Compound & Symmetry & System & Functional & Remark & Result \\
\hline
HgCd4S5 & R3m & holes & HSE06 with spin–orbit coupling & - & Seebeck coefficient S at T = 300 K and doping concentration 1e+18 cm⁻³ 555 μV/K; Seebeck coefficient S at T = 300 K and doping concentration 1e+19 cm⁻³ 356 μV/K; Seebeck coefficient S at T = 300 K and doping concentration 1e+20 cm⁻³ 158 μV/K; Seebeck coefficient S at T = 300 K and doping concentration 1e+21 cm⁻³ 39 μV/K \\
tetragonal KAlTe$_2$ & I4/mcm & hole-type charge carriers & r²SCAN with spin–orbit coupling & - & Seebeck coefficient S at T = 300 K and doping concentration 1e+18 cm⁻³ 574 μV/K; Seebeck coefficient S at T = 300 K and doping concentration 1e+19 cm⁻³ 379 μV/K; Seebeck coefficient S at T = 300 K and doping concentration 1e+20 cm⁻³ 198 μV/K; Seebeck coefficient S at T = 300 K and doping concentration 1e+21 cm⁻³ 57 μV/K \\
BeZnSn2As4 & I-42m & electrons & HSE06 with spin–orbit coupling & - & Seebeck coefficient S at T = 300 K and doping concentration 1e+18 cm⁻³ -309 μV/K; Seebeck coefficient S at T = 300 K and doping concentration 1e+19 cm⁻³ -135 μV/K; Seebeck coefficient S at T = 300 K and doping concentration 1e+20 cm⁻³ -47 μV/K \\
rhombohedral La$_2$GeI$_2$ & R$\bar{3}$m & n-type carriers & r²SCAN with spin–orbit coupling & The undoped crystal's own electrons and holes change the coefficient by 10 μV/K or more up to 10¹⁹ per cm³ at 600 K and up to 10²⁰ at 900 K, and the second set's often at heavier doping and lower temperature too. Those values hang on the gap, and on giving electrons and holes the same relaxation time. r2SCAN usually makes a gap too narrow. HSE06 gives these bands a gap of 0.60 eV & Seebeck coefficient S at T = 300 K and doping concentration 1e+18 cm⁻³ -589 μV/K; Seebeck coefficient S at T = 300 K and doping concentration 1e+19 cm⁻³ -390 μV/K; Seebeck coefficient S at T = 300 K and doping concentration 1e+20 cm⁻³ -194 μV/K; Seebeck coefficient S at T = 300 K and doping concentration 1e+21 cm⁻³ -36 μV/K \\
rhombohedral SrLaAsTe & R3m & hole-type charge carriers & HSE06 with spin–orbit coupling & - & Seebeck coefficient S at T = 300 K and doping concentration 1e+18 cm⁻³ 395 μV/K; Seebeck coefficient S at T = 300 K and doping concentration 1e+19 cm⁻³ 214 μV/K; Seebeck coefficient S at T = 300 K and doping concentration 1e+20 cm⁻³ 93 μV/K; Seebeck coefficient S at T = 300 K and doping concentration 1e+21 cm⁻³ 29 μV/K \\
monoclinic BiGa$_2$O$_2$(AsO$_4$) & C2/c & hole-type charge carriers & r²SCAN with spin–orbit coupling & - & Seebeck coefficient S at T = 300 K and doping concentration 1e+18 cm⁻³ 707 μV/K; Seebeck coefficient S at T = 300 K and doping concentration 1e+19 cm⁻³ 509 μV/K; Seebeck coefficient S at T = 300 K and doping concentration 1e+20 cm⁻³ 312 μV/K; Seebeck coefficient S at T = 300 K and doping concentration 1e+21 cm⁻³ 124 μV/K \\
Cu2BeSiS4 & I-42m & holes & HSE06 with spin–orbit coupling & - & Seebeck coefficient S at T = 300 K and doping concentration 1e+18 cm⁻³ 551 μV/K; Seebeck coefficient S at T = 300 K and doping concentration 1e+19 cm⁻³ 355 μV/K; Seebeck coefficient S at T = 300 K and doping concentration 1e+20 cm⁻³ 170 μV/K; Seebeck coefficient S at T = 300 K and doping concentration 1e+21 cm⁻³ 59 μV/K \\
C18H12N6O4Zn & C2 & electrons & HSE06 with spin–orbit coupling & The electrons are so heavy that they may hop rather than move in bands, which the calculation assumes & Seebeck coefficient S at T = 300 K and doping concentration 1e+18 cm⁻³ -697 μV/K; Seebeck coefficient S at T = 300 K and doping concentration 1e+19 cm⁻³ -499 μV/K; Seebeck coefficient S at T = 300 K and doping concentration 1e+20 cm⁻³ -301 μV/K; Seebeck coefficient S at T = 300 K and doping concentration 1e+21 cm⁻³ -100 μV/K \\